Simulation summary

perovskite CaTiO3 with 1 In and 1 Ta both substituting for Ti per 8 formula units, lowest-energy config. found, stress = 0, SG P1, pseudocubic a ≤ b ≤ c, single domain, 0 K, const. strain / LDA (remark: the same calculation in r2SCAN+rVV10 missed its lab check; the cell is polar, so this may be a frozen ferroelectric's response; r2SCAN+rVV10 overestimates undoped CaTiO3's permittivity) / permittivity between fields of ±1 MV/cm (along a): 115 / polarization induced by 1 MV/cm (along a, in the stiffer sense): 8.83 μC/cm² / energy density stored at 1 MV/cm (along a, in the stiffer sense): 4.00 J/cm³ / polarization induced by 1 MV/cm (along a, in the softer sense): 11.29 μC/cm² / energy density stored at 1 MV/cm (along a, in the softer sense): 5.01 J/cm³
(Er, Ta) co-doped anatase TiO2 (1 Er_Ti + 1 Ta_Ti in 16 f.u.), lowest-energy arrangement identified, zero stress, space group P1, ideal anatase setting with a ≤ b, monodomain, clamped (constant-strain) response at 0 K / LDA (remark: the same calculation in r2SCAN+rVV10 missed its lab check; the cell is polar, so this may be a frozen ferroelectric's response) / permittivity between fields of ±1 MV/cm (along b): 56.8 / polarization induced by 1 MV/cm (along b, in the stiffer sense): 4.90 μC/cm² / energy density stored at 1 MV/cm (along b, in the stiffer sense): 2.43 J/cm³ / polarization induced by 1 MV/cm (along b, in the softer sense): 4.99 μC/cm² / energy density stored at 1 MV/cm (along b, in the softer sense): 2.49 J/cm³
8-formula-unit perovskite CaTiO3 cell containing 1 In in place of Ti and 1 H on interstitial sites, lowest-energy config. found, stress = 0, SG P1, pseudocubic a ≤ b ≤ c, single domain, 0 K, const. strain / r²SCAN+rVV10 with PBEsol's Born charges and ε∞ (remark: this method missed its lab check; the cell is polar, so this may be a frozen ferroelectric's response; r2SCAN+rVV10 overestimates undoped CaTiO3's permittivity) / permittivity between fields of ±1 MV/cm (along b): 116 / polarization induced by 1 MV/cm (along b, in the stiffer sense): 8.27 μC/cm² / energy density stored at 1 MV/cm (along b, in the stiffer sense): 3.31 J/cm³ / polarization induced by 1 MV/cm (along b, in the softer sense): 12.14 μC/cm² / energy density stored at 1 MV/cm (along b, in the softer sense): 4.22 J/cm³
anatase TiO2:B,F (1 B replacing Ti, 1 F replacing O, 16-formula-unit cell), lowest-energy arrangement identified, zero stress, space group P1, ideal anatase setting with a ≤ b, monodomain, clamped (constant-strain) response at 0 K / r²SCAN+rVV10 with PBEsol's Born charges and ε∞ (remark: this method missed its lab check; the cell is polar, so this may be a frozen ferroelectric's response) / permittivity between fields of ±1 MV/cm (along a): 53.6 / polarization induced by 1 MV/cm (along a, in the stiffer sense): 4.58 μC/cm² / energy density stored at 1 MV/cm (along a, in the stiffer sense): 2.27 J/cm³ / polarization induced by 1 MV/cm (along a, in the softer sense): 4.73 μC/cm² / energy density stored at 1 MV/cm (along a, in the softer sense): 2.35 J/cm³
rutile TiO2 with 2 La for Ti and 1 W for Ti in 16 formula units, lowest arrangement found, stress-free, space group P1, the ideal rutile cell's axes a ≤ b, single domain at 0 K and fixed strain / r²SCAN+rVV10 with PBEsol's Born charges and ε∞ (remark: this method missed its lab check; the rutile cell is partly reconstructed; the rutile cell can't hold a distortion that may lower it; the cell is polar, so this may be a frozen ferroelectric's response; undoped rutile TiO2 comes out much too soft) / permittivity between fields of ±1 MV/cm (along a): 57.2 / polarization induced by 1 MV/cm (along a): 4.97 μC/cm² / energy density stored at 1 MV/cm (along a): 2.48 J/cm³
perovskite (BaTiO3)_8 containing 4 Ba-site Nd and 4 Ti-site Al, one SQS, relaxed to zero stress, SG Cc, axes pseudocubic with a ≤ b ≤ c, single-domain state at 0 K, constant-strain / PBEsol (remark: the same calculation in r2SCAN+rVV10 missed its lab check) / permittivity between fields of ±1 MV/cm (along c): 68.8 / polarization induced by 1 MV/cm (along c, in the stiffer sense): 5.49 μC/cm² / energy density stored at 1 MV/cm (along c, in the stiffer sense): 2.62 J/cm³ / polarization induced by 1 MV/cm (along c, in the softer sense): 6.52 μC/cm² / energy density stored at 1 MV/cm (along c, in the softer sense): 3.22 J/cm³
BaTiO3 (perovskite, 8 f.u. cell, 6 Pb in place of Ba), one stress-free quasi-random supercell, space group: P4mm, pseudocubic axes: a ≤ b ≤ c, single domain, temperature: 0 K, strain: fixed / LDA (remark: the same calculation in r2SCAN+rVV10 missed its lab check; the cell is polar, so this may be a frozen ferroelectric's response) / permittivity between fields of ±1 MV/cm (along b): 221 / polarization induced by 1 MV/cm (along b): 19.51 μC/cm² / energy density stored at 1 MV/cm (along b): 8.89 J/cm³
(Mg, W) co-doped anatase TiO2 (1 Mg_Ti + 1 W_Ti in 16 f.u.), lowest-energy configuration found, zero stress, Pmm2, a ≤ b along the ideal anatase axes, single domain, 0 K, clamped (constant strain) / LDA (remark: the same calculation in r2SCAN+rVV10 missed its lab check) / permittivity between fields of ±1 MV/cm (along a): 56.1 / polarization induced by 1 MV/cm (along a): 4.88 μC/cm² / energy density stored at 1 MV/cm (along a): 2.41 J/cm³
In-substituted SrZrO3 perovskite (2 In replacing Zr, 1 O vacancy, 8-f.u. cell), stress-free Pm cell, most stable ordering found, pseudocubic frame with a ≤ b ≤ c, single-domain state at 0 K, strain held fixed / LDA (remark: not checked against measurements) / permittivity between fields of ±1 MV/cm (along a): 29.7 / polarization induced by 1 MV/cm (along a): 2.54 μC/cm² / energy density stored at 1 MV/cm (along a): 1.26 J/cm³
BaTiO3–BaZrO3 perovskite superlattice with (110) orientation, 3 and 1 cation planes in turn, stress-free, space group Pmm2, pseudocubic axes a ≤ b, single domain at 0 K and fixed strain / r²SCAN+rVV10 with PBEsol's Born charges and ε∞ (remark: this method missed its lab check; the cell is polar, so this may be a frozen ferroelectric's response) / permittivity between fields of ±1 MV/cm (normal to the layers): 122 / polarization induced by 1 MV/cm (normal to the layers): 10.75 μC/cm² / energy density stored at 1 MV/cm (normal to the layers): 4.92 J/cm³
perovskite (BaTiO3)_8 containing 1 Ti-site Nb and 1 O-site N, single-domain Cm phase, lowest-energy configuration sampled, clamped at its stress-free lattice, 0 K, pseudocubic axes ordered a ≤ b ≤ c / LDA (remark: the same calculation in r2SCAN+rVV10 missed its lab check; seems to include a switch that may be irreversible; the cell is polar, so this may be a frozen ferroelectric's response) / permittivity between fields of ±1 MV/cm (along b): 221 / polarization induced by 1 MV/cm (along b, in the stiffer sense): 5.91 μC/cm² / energy density stored at 1 MV/cm (along b, in the stiffer sense): 2.74 J/cm³ / polarization induced by 1 MV/cm (along b, in the softer sense): 32.96 μC/cm² / energy density stored at 1 MV/cm (along b, in the softer sense): 4.09 J/cm³
perovskite (SrZrO3)_8 containing 1 Zr-site Y and 1 O-site F, lowest-energy config. found, stress = 0, SG P1, pseudocubic a ≤ b ≤ c, single domain, 0 K, const. strain / r²SCAN+rVV10 with PBEsol's Born charges and ε∞ (remark: not checked against measurements; the cell is polar, so this may be a frozen ferroelectric's response) / permittivity between fields of ±1 MV/cm (along a): 35.6 / polarization induced by 1 MV/cm (along a, in the stiffer sense): 3.06 μC/cm² / energy density stored at 1 MV/cm (along a, in the stiffer sense): 1.53 J/cm³ / polarization induced by 1 MV/cm (along a, in the softer sense): 3.08 μC/cm² / energy density stored at 1 MV/cm (along a, in the softer sense): 1.53 J/cm³
SrZrO3 (perovskite, 8 f.u. cell, 2 Hf in place of Zr), one stress-free quasi-random supercell, space group: P21/m, pseudocubic axes: a ≤ b ≤ c, single domain, temperature: 0 K, strain: fixed / PBEsol (remark: not checked against measurements) / permittivity between fields of ±1 MV/cm (along a): 37.3 / polarization induced by 1 MV/cm (along a): 3.22 μC/cm² / energy density stored at 1 MV/cm (along a): 1.61 J/cm³